Simulation summary

NbPo2 (R3m) was studied in r2SCAN+rVV10, where its L* value equals 69, its colour parameter a* equals -1, its CIELAB b* equals -6 and its C* value in CIELAB color space equals 6.

CuMg3Sn2S8 (Imm2) was studied in r²SCAN, where its site-resolved magnetic moment (Cu) equals 0.33 Bohr magnetons.

SrTi3(BO3)4 (C2) was studied in HSE06, where its theoretical Eg equals 1.58 eV.

Within r²SCAN, V2MnRh (P4/mmm) is found to have an average Bader volume of V of 10.7 Å3, an average Bader volume of Mn of 14.3 Å3 and an average Bader volume of Rh of 18.4 Å3.

Within r2SCAN+rVV10, HgRbAsCl6 (P312) is found to have a me* in the ab plane of 1.1 m₀ and an electron effective mass along c of 1.4 m₀.

Within r2SCAN+rVV10, W3Te2S4 (P3m1) is found to have an average Bader volume of W of 14.0 Å3, an average Bader volume of Te of 28.1 Å3 and an average Bader volume of S of 22.6 Å3.

Within r²SCAN, ZnAuRh (P63/mmc) is found to have a per-atom electron population of the occupied Rh(4d) states of 8.8, a rhodium 4d band centre (filled states only, Fermi level at zero) of -1.79 eV, a per-atom electron population of the occupied Au(5d) states of 9.7, a gold 5d band centre (filled states only, Fermi level at zero) of -4.57 eV, a per-atom electron population of the occupied Zn(3d) states of 10 and a zinc 3d band centre (filled states only, Fermi level at zero) of -7.08 eV.

In7Au4Y3 (C2/m) was studied in r²SCAN, where its shortest Au–In distance equals 2.67 Å and its shortest Y–Au distance equals 3.19 Å.

Within r2SCAN+U shifted to the HSE06 gap, Cr2Al4Mn3O12 (C2/m) is found to have a photon energy at which the direct absorption coefficient reaches 1 μm⁻¹ of 4.64 eV, a theoretical onset–gap separation (E_onset − E_gap) of 0.19 eV, a photon energy at which the direct absorption coefficient reaches 10 μm⁻¹ of 5.37 eV, an α at 589 nm (direct transitions only) of 0.00 per μm and a η_max of an ideal 0.5 μm thick solar cell (direct transitions only) of 0.0 %.

MnMgNa2O4 (P2/m) was studied in r2SCAN+U, where its per-atom electron population of the occupied Mn(3d) states equals 4.8, its manganese 3d band centre (filled states only, valence band top at zero) equals -3.94 eV, its per-atom electron population of the occupied O(2p) states equals 5.2 and its oxygen 2p band centre (filled states only, valence band top at zero) equals -2.33 eV.

PtSrF6 (P-31c) was studied in r²SCAN, where its me* in the ab plane equals 8.1 m₀ and its electron effective mass along c equals 3.4 m₀.

Ba2PdAuP2 (P-6m2) was studied in r2SCAN+rVV10, where its formation energy per atom equals -1.07 eV atom⁻¹.